Relaxed structures from a DFT study of the reaction SiH3CH3* → CH3* + SiH3* on Si-terminated TaSi2(10-12) precovered with 6.5 I per nm²

They can include metastable forms and reference structures, such as a clean host or a free molecule. Learned potentials proposed many of the starting structures, and made any amorphous part.

A slab (I10Si60Ta27), relaxed in rev-vdW-DF2 with the first 45 atoms held:
97
Lattice="14.3049 0 0 -4.6427 10.6756 0 0 0 25" pbc="T T F"
Si 10.787 1.638 6
Si 6.519 2.264 6.038
Si -0.298 5.197 6
Si 9.74 5.822 6.038
Si 2.923 8.755 6
Si -1.344 9.381 6.038
Si 13.721 0.529 6.488
Si 2.636 4.087 6.488
Si 5.857 7.646 6.488
Ta 8.317 0.564 6.88
Si 4.068 1.101 6.86
Ta 11.538 4.123 6.88
Si 7.289 4.66 6.86
Ta 0.454 7.681 6.88
Si 10.509 8.218 6.86
Ta 0.257 3.004 7.31
Ta 3.478 6.563 7.31
Ta 6.698 10.121 7.31
Ta 1.67 0.107 7.74
Ta 4.891 3.665 7.74
Ta 8.112 7.224 7.74
Si 9.069 3.049 7.759
Si -2.015 6.607 7.759
Si 1.205 10.166 7.759
Si 12.182 1.921 8.132
Si 1.098 5.48 8.132
Si 4.319 9.038 8.132
Si 6.761 2.045 8.581
Si 2.493 2.671 8.62
Si 9.981 5.604 8.581
Si 5.714 6.229 8.62
Si -1.103 9.162 8.581
Si 8.935 9.788 8.62
Si 9.695 0.936 9.069
Si -1.389 4.494 9.069
Si 1.831 8.053 9.069
Si 0.042 1.508 9.442
Si 3.263 5.067 9.442
Si 6.483 8.625 9.442
Ta 4.291 0.971 9.461
Ta 7.512 4.53 9.461
Ta 10.733 8.088 9.461
Ta 10.536 3.411 9.891
Ta -0.548 6.97 9.891
Ta 2.672 10.528 9.891
Ta 11.959 0.517 10.286
Si 5.043 3.466 10.337
Ta 0.866 4.074 10.264
Si 8.256 6.992 10.321
Ta 4.086 7.655 10.339
Si -2.807 10.565 10.311
Si 8.182 2.304 10.714
Si 11.388 5.883 10.701
Si 0.254 9.448 10.671
Si 12.788 3.086 11.134
Si 4.95 10.258 11.102
Si 2.687 2.457 11.234
Si 1.706 6.643 11.209
Si 9.148 9.557 11.198
Si 5.844 6.008 11.281
Si -2.208 8.472 11.734
Si 5.703 1.351 11.764
Si 8.919 4.899 11.752
Ta 6.764 8.575 11.946
Ta 0.262 1.415 11.964
Ta 3.428 4.954 12.02
Si 2.362 8.994 12.002
Si 10.451 1.886 12.093
Si -0.713 5.419 12.143
Ta 3.314 0.252 12.41
Ta 6.579 3.769 12.415
Ta 9.75 7.356 12.404
Ta 11.188 4.367 12.842
Ta 0.015 7.969 12.807
Si 12.284 0.405 12.886
Ta 8.019 0.749 12.861
Si 1.074 3.799 12.874
Si 4.458 8.573 12.96
Si 4.213 2.806 13.146
Si 7.41 6.354 13.1
Si -3.695 9.92 13.129
Si 8.899 3.076 13.496
Si -2.288 6.704 13.51
Si 0.96 10.245 13.505
Si 13.08 2.757 13.731
Si 1.304 5.973 13.825
Si 5.619 10.408 13.977
I 3.859 6.581 14.535
I 3.158 1.514 15.118
I 9.436 8.657 15.067
I 6.754 4.853 15.19
I 6.926 0.375 15.549
I -1.182 7.941 15.496
I 10.286 3.871 15.577
I 13.461 1.796 16.085
I 1.101 5.044 16.253
I 5.852 9.667 16.383
